Calculated properties

compound  space group  functional  result
LaAgSn  P63/mmc  hybrid DFT (HSE06)  calculated VBM–CBM gap 0.00 eV
Sr3Mg2Ga4  C2/m  DFT (r2SCAN)  product of resistivity and electron mean free path along the least favourable axis 41.1 ×10⁻¹⁶ Ω m²
C12H4Cl8CrN2  C2/c  r2SCAN+rVV10  electron band mass 6.20 m0
MnNi2Ge3  Cmmm  DFT (r2SCAN)  germanium 4p occupation number per atom 2.9; occupied Ge 4p band centre relative to E_F -3.92 eV
C6H4N2O10Zn  C2/c  r2SCAN+rVV10  electric field gradient V_zz at Zn -1.21 ×10²¹ V/m²; η of the EFG at Zn 0.23; unsigned quadrupole coupling constant (QCC) of Zn 3.56 MHz; highest zero-field quadrupole resonance frequency of the Zn nuclei 1.06 MHz; electric field gradient V_zz at N -1.93 ×10²¹ V/m²; η of the EFG at N 0.64
MgTi  Cmme  DFT (r2SCAN)  L* (CIELAB colour) 85; a* -1; b* coordinate in CIELAB colour space 1; CIELAB chroma C* 1
FrHgCl2  I4mm  r2SCAN+rVV10  electron band mass 0.26 m0
TlCoCl3 (thallium cobalt trichloride)  Pbca  r2SCAN+U  mean Bader atomic volume of thallium 31.6 Å3; mean Bader atomic volume of cobalt 10.3 Å3; mean Bader atomic volume of chlorine 27.7 Å3
NaRuMo2O8  C2/m  r2SCAN+U  avg. Bader charge (Na) 0.90 e; avg. Bader charge (Ru) 1.77 e; avg. Bader charge (Mo) 2.72 e; avg. Bader charge (O) -1.01 e
AlB2-type BaGa2  P6/mmm  DFT (r2SCAN)  ε_2 at 3 eV excluding the intraband (Drude) term 12; ε_2 at 5 eV excluding the intraband (Drude) term 8.0
CuPdOSe  P4/nmm  DFT (r2SCAN)  mean Bader atomic volume of copper 12.7 Å3; mean Bader atomic volume of palladium 16.2 Å3; mean Bader atomic volume of oxygen 15.1 Å3; mean Bader atomic volume of selenium 17.5 Å3
Sr3RhZn3  C2/m  DFT (r2SCAN)  volume per atom 27.1 Å^3/atom